When Ru₇Pt (space group Fmm2) is calculated with DFT-PBEsol, the volume is 13.5 Å³/atom. When Fe₄IrPdGe₂ (space group P-4m2) is calculated with HISS, the density of states within about 0.2 eV of the Fermi level is 0.199 states/eV per atom, the spin polarisation near the Fermi level is 19.22 % and the largest spin moment on one atom is 3.252 μB. When Ti₃Nb₂Ru₃ (space group Cmmm) is calculated with PET-OMat-S (machine-learned potential) (remark: without LO-TO splitting), the top optical phonon is 277 cm-1. When CrPt₂In (space group P4/mmm) (+2.4% (001) biaxial strain) is calculated with MN15-L, the largest spin moment on one atom is 4.027 μB. As measured, PbS (Fm-3m) has a formation enthalpy of -100.4 kJ/mol (298 K). When PbS (space group I4/mmm) is calculated with RPA@r2SCAN, the energy of formation is -0.71 eV/atom. When Lu₃O (space group P6₃22) is calculated with DFT-PBEsol, the elastic constant C33 is 144.4 GPa, the elastic constant C44 is 51.26 GPa, the Poisson's ratio (Hill average) is 0.245, the longitudinal speed of sound in a polycrystal is 3.604 km/s, the transverse speed of sound in a polycrystal is 2.095 km/s and the elastic Debye temperature is 253.8 K. When Mo₂RuCo₃ (space group R-3m) is calculated with TM, the net moment is 0.73 μB/atom. When EuMg₅ (space group P6/mmm) is calculated with DFT-HSE06, the net moment is 1.21 μB/atom.